[DFT (r2SCAN)] Hg2Ti2C (No. 164): crystallographic density Dx = 10.48 g cm⁻³, energy above the convex hull of competing phases = -17 meV per atom, energy of cohesion = 4.14 eV per atom, DOS at the Fermi level = 0.40 per eV per atom
[DFT-PBEsol] GaCuLa (No. 62): volume = 20.0 Å3/atom